Calculations on a neutral Ga-on-Sb antisite (site 6 of 6) in Ga5Al3As2Sb6 (Pm, #6) (32-atom cell, from the pure elements) with PET-MAD-S 1.6+D3(BJ) (machine-learned potential) yield a ΔEf of 1.45 eV.
With r²SCAN, we obtain for Sr2In2Bi2As (C2/m, #12) a lattice constant a of 12.97 Å, a b of 4.316 Å and a c of 8.607 Å.